Sr3GeH2 [Cmcm, No. 63] was studied in DFT-HSE06, where its formation energy equals -0.54 eV/atom.
PdSe2Br6 [P-1, No. 2] was studied in rVV10, where its formation energy equals -0.45 eV/atom.
Ba4SiI4 [C2/m, No. 12] was studied in PET-MAD-S 1.6 (machine-learned potential), where its formation energy equals -1.72 eV/atom.
NbMo3S4Se4 [P-6m2, No. 187] was studied in HSE06+D3(BJ) (remark: doubtful: it includes the strain energy of another functional's geometry), where its formation energy equals -0.91 eV/atom.
Within DFT-PBEsol, Sc2GaAlN4 [Cm, No. 8] is found to have a formation energy of -1.36 eV/atom.
YRu2GeC [Cmcm, No. 63] was studied in DFT-r2SCAN (remark: doubtful: it includes the strain energy of another functional's geometry), where its formation energy equals -0.59 eV/atom.
VWB4 [Pmma, No. 51] was studied in r²SCAN+rVV10, where its formation energy equals -0.42 eV/atom.
ScMnGa [P4/nmm, No. 129] was studied in DFT (LDA), where its formation energy equals -0.31 eV/atom.
LaPtGa3 [I4mm] was studied in AM05 (remark: doubtful: it includes the strain energy of another functional's geometry), where its formation energy equals -0.84 eV/atom.
SnGeSi3 [C2/m] was studied in DFT (LDA) (remark: doubtful: it includes the strain energy of another functional's geometry), where its formation energy equals 0.07 eV/atom.
Pb2SSe [Pmn2_1, No. 31] was studied in DFT (LDA) (remark: doubtful: it includes the strain energy of another functional's geometry), where its formation energy equals -0.54 eV/atom.
TiMoNiAl5 [Pmm2, No. 25] was studied in DFT-r2SCAN, where its formation energy equals -0.38 eV/atom.
Within mBEEF, Ta3NbMo4 [P4/mmm] is found to have a formation energy of -0.19 eV/atom.
Within DFT-PBEsol, MoAu2 [Immm, No. 71] is found to have a formation energy of 0.29 eV/atom.
Within SCAN+rVV10, Y6As5S [C2/m, No. 12] (remark: doubtful: it includes the strain energy of another functional's geometry) is found to have a formation energy of -1.91 eV/atom.
Within DFT (LDA), C20H28Se4 [P-1, No. 2] (remark: doubtful: it includes the strain energy of another functional's geometry) is found to have a formation energy of -0.02 eV/atom.
Within SevenNet-0 (machine-learned potential), GaAl4B3P8 [Cm, No. 8] is found to have a formation energy of -0.29 eV/atom.
Within DFT (LDA), TiNbCo5Ni [Pmm2, No. 25] (remark: doubtful) is found to have a formation energy of -0.33 eV/atom.
Within PET-MAD-S 1.6 (machine-learned potential), As2Ga2S3Te3 [R3m, No. 160] (remark: doubtful: it includes the strain energy of another functional's geometry) is found to have a formation energy of -0.24 eV/atom.
Within DFT-HSE06, MnFeGe [Pmmn, No. 59] (remark: doubtful: it includes the strain energy of another functional's geometry) is found to have a formation energy of 0.02 eV/atom.
Within DFT-HSE06, NaBa2Fe2N3 [C2/c, No. 15] is found to have a formation energy of -0.49 eV/atom.
Within DFT-PBEsol, CaRuIn [Pnma] is found to have a formation energy of -0.02 eV/atom.
YZnAl [P6_3/mmc, No. 194] was studied in DFT-PBEsol, where its formation energy equals -0.48 eV/atom.
Within DFT-r2SCAN, Pb3CdSe4 [I4/mmm, No. 139] (ordered I4/mmm structure) is found to have a formation energy of -0.64 eV/atom.